Simulation summary

* CeFe2Si2 in #139: DFT (r2SCAN) crystal density 6.22 g/cm³, energy above the convex hull of competing phases -29 meV per atom, cohesive energy (E$_{coh}$) 5.04 eV/atom, DOS at E$_{F}$ 0.53 per eV per atom
* B$_{2}$Be$_{11}$C$_{4}$Si in P$\bar{4}$m2, No. 115: r²SCAN+rVV10 crystal density 2.48 g/cm³, energy above the convex hull of competing phases 47 meV per atom, cohesive energy (E$_{coh}$) 5.23 eV/atom
* HfLuSn$_{4}$ in I4$_{1}$md, No. 109: DFT (r2SCAN) crystal density 9.63 g/cm³, energy above the convex hull of competing phases 21 meV per atom, cohesive energy (E$_{coh}$) 4.32 eV/atom, DOS at E$_{F}$ 0.32 per eV per atom
* F$_{7}$KW in Cmcm, No. 63: DFT (r2SCAN) crystal density 3.64 g/cm³, cohesive energy (E$_{coh}$) 4.65 eV/atom
* orthorhombic cesium lead bromide: DFT-PBE crystal density 4.76 g/cm³, energy above the convex hull of competing phases -17 meV per atom, cohesive energy (E$_{coh}$) 2.89 eV/atom [expt.: density = 4.86 g/cm³ (orthorhombic)]
* CdCl$_{2}$Cs$_{2}$I$_{2}$ in I4/mmm, No. 139: DFT (r2SCAN) crystal density 4.22 g/cm³, energy above the convex hull of competing phases -8 meV per atom, cohesive energy (E$_{coh}$) 2.75 eV/atom
* Cu$_{2}$FeK$_{3}$O$_{4}$ in P4$_{2}$/n, No. 86: DFT (r2SCAN) crystal density 3.11 g/cm³, energy above the convex hull of competing phases 135 meV per atom, cohesive energy (E$_{coh}$) 3.88 eV/atom
* Ag$_{3}$AsS$_{3}$ (silver thioarsenite) in R3c, No. 161: DFT (r2SCAN) crystal density 5.41 g/cm³, energy above the convex hull of competing phases -6 meV per atom, cohesive energy (E$_{coh}$) 3.07 eV/atom [expt.: density = 5.57 g/cm³ (proustite, pure)]
* H2Cl2O5 in Cmc21: r²SCAN+D4 crystal density 2.06 g/cm³
* Au$_{2}$CsCuS$_{2}$ in Cmcm, No. 63: r²SCAN+rVV10 crystal density 6.87 g/cm³, cohesive energy (E$_{coh}$) 3.61 eV/atom
* BHfNRe in Cmcm, No. 63: DFT-PBE crystal density 14.78 g/cm³, energy above the convex hull of competing phases 137 meV per atom, cohesive energy (E$_{coh}$) 7.33 eV/atom, DOS at E$_{F}$ 0.29 per eV per atom
* AsBe$_{2}$CaP in Pnma, No. 62: DFT (r2SCAN) crystal density 3.33 g/cm³, energy above the convex hull of competing phases 55 meV per atom, cohesive energy (E$_{coh}$) 3.94 eV/atom
* FeGa$_{2}$S$_{4}$ (iron thiogallate) in I$\bar{4}$, No. 82: r²SCAN+rVV10 crystal density 3.70 g/cm³, energy above the convex hull of competing phases -5 meV per atom, cohesive energy (E$_{coh}$) 4.07 eV/atom
* Co$_{5}$CuSn$_{3}$Zr$_{3}$ in P3m1, No. 156: DFT (r2SCAN) crystal density 8.78 g/cm³, energy above the convex hull of competing phases 33 meV per atom, cohesive energy (E$_{coh}$) 4.88 eV/atom, DOS at E$_{F}$ 0.22 per eV per atom
* Mg2GaSi2N5 in P21: DFT (r2SCAN) crystal density 3.77 g/cm³, energy above the convex hull of competing phases 32 meV per atom, cohesive energy (E$_{coh}$) 5.15 eV/atom
* MgMnN$_{2}$ in Pnma, No. 62: DFT (r2SCAN) crystal density 4.14 g/cm³, cohesive energy (E$_{coh}$) 4.27 eV/atom
* Fe$_{2}$LiO$_{3}$ in P$\bar{1}$, No. 2: r²SCAN+U crystal density 4.99 g/cm³, DOS at E$_{F}$ 0.107 per eV per atom
* CsMgPdF5 in Imma: DFT (r2SCAN) crystal density 4.62 g/cm³, energy above the convex hull of competing phases 7 meV per atom, cohesive energy (E$_{coh}$) 4.13 eV/atom
* BeCa$_{2}$Rh$_{3}$ in P6$_{3}$/mmc, No. 194: DFT (r2SCAN) crystal density 6.62 g/cm³, cohesive energy (E$_{coh}$) 4.45 eV/atom, DOS at E$_{F}$ 0.484 per eV per atom
* Na2GeReO6 in P21/c: DFT (r2SCAN) crystal density 6.43 g/cm³, energy above the convex hull of competing phases 121 meV per atom, cohesive energy (E$_{coh}$) 4.87 eV/atom, DOS at E$_{F}$ 0.14 per eV per atom
* CaH$_{5}$IrSr in P4/nmm, No. 129: DFT (r2SCAN) crystal density 5.26 g/cm³, energy above the convex hull of competing phases 8 meV per atom, cohesive energy (E$_{coh}$) 3.54 eV/atom
* Li$_{2}$MoO$_{4}$ (lithium molybdate) in I$\bar{4}$, No. 82: DFT (r2SCAN) crystal density 3.11 g/cm³, energy above the convex hull of competing phases 53 meV per atom, cohesive energy (E$_{coh}$) 5.15 eV/atom [expt.: Li2MoO4 (R-3): density = 3.03 g/cm³ (single crystal)]
* Be$_{17}$Mn$_{2}$ in R$\bar{3}$m, No. 166: DFT-PBE crystal density 2.76 g/cm³, energy above the convex hull of competing phases 8 meV per atom, cohesive energy (E$_{coh}$) 3.82 eV/atom, DOS at E$_{F}$ 0.25 per eV per atom
* YOBr (yttrium oxybromide) in P4/nmm, No. 129: r²SCAN+rVV10 crystal density 5.08 g/cm³, energy above the convex hull of competing phases -109 meV per atom, cohesive energy (E$_{coh}$) 6.16 eV/atom
* MoF$_{3}$ (molybdenum trifluoride) in R$\bar{3}$c, No. 167: DFT (r2SCAN) crystal density 4.47 g/cm³, cohesive energy (E$_{coh}$) 4.66 eV/atom [expt.: density = 4.64 g/cm³ (hexagonal, 298 K)]
* barite-type barium tetrafluoroberyllate: DFT (r2SCAN) crystal density 4.49 g/cm³, energy above the convex hull of competing phases -98 meV per atom, cohesive energy (E$_{coh}$) 5.50 eV/atom
* Au$_{4}$K$_{3}$Te$_{8}$ in P4/m, No. 83: r²SCAN+rVV10 crystal density 6.42 g/cm³, energy above the convex hull of competing phases 65 meV per atom, cohesive energy (E$_{coh}$) 2.95 eV/atom, DOS at E$_{F}$ 0.44 per eV per atom
* cubic perovskite potassium magnesium hydride: DFT-PBE crystal density 1.69 g/cm³, energy above the convex hull of competing phases -26 meV per atom, cohesive energy (E$_{coh}$) 2.09 eV/atom
* F$_{4}$HgMoNa$_{2}$ in I4/m, No. 87: r²SCAN+U crystal density 4.59 g/cm³, energy above the convex hull of competing phases 192 meV per atom
* Al$_{2}$As$_{4}$CdGe in I$\bar{4}$2m, No. 121: r²SCAN+rVV10 crystal density 4.72 g/cm³, energy above the convex hull of competing phases 8 meV per atom, cohesive energy (E$_{coh}$) 3.50 eV/atom
* Sn$_{2}$P$_{2}$O$_{7}$ (stannous pyrophosphate) in Fdd2, No. 43: DFT (r2SCAN) crystal density 3.53 g/cm³, energy above the convex hull of competing phases 21 meV per atom, cohesive energy (E$_{coh}$) 5.06 eV/atom [expt.: Sn2P2O7 (amorphous): density = 4.009 g/cm³ (288.6 K)]
* RbMnN2 in Fd-3m: DFT (r2SCAN) crystal density 4.44 g/cm³, energy above the convex hull of competing phases 22 meV per atom, cohesive energy (E$_{coh}$) 3.73 eV/atom, DOS at E$_{F}$ 0.43 per eV per atom